Crystal & Symmetry & Case & Functional & Remark & Isotropic aggregate V$_S$ [km/s] & Debye temperature from elastic constants [K] \\
\hline
monoclinic RuW$_3$Ta$_4$ & C2/m, monoclinic & - & MACE-MPA-0 (machine-learned potential) & - & 2.618 & 340.9 \\
NbPt2 & Immm & - & DFT-r2SCAN & - & 2.601 & 345.0 \\
cubic FeCrTa₂ & #221 & - & MACE-MPA-0 (machine-learned potential) & - & 2.834 & 386.6 \\
monoclinic Co$_2$Mn$_2$TiZr & Pc, monoclinic & - & MACE-MPA-0 (machine-learned potential) & - & 2.592 & 364.1 \\
monoclinic CrSO$_4$ & C2/c, monoclinic & - & DFT-PBEsol & - & 2.244 & 306.0 \\
rhombohedral Sn$_2$Cd$_2$MgSe$_5$ & R$\bar{3}$m, rhombohedral & R$\bar{3}$m configuration, 20% heteroatomic pairs & PET-OMAD-S (machine-learned potential) & - & 2.006 & 233.3 \\
cubic ZnCa$_3$O & Pm$\bar{3}$m, cubic & - & DFT-PBEsol & doubtful & 3.340 & 395.0 \\
HfTi3Sn2 & P3m1 & - & PET-MAD-S 1.6 (machine-learned potential) & - & 2.652 & 330.1 \\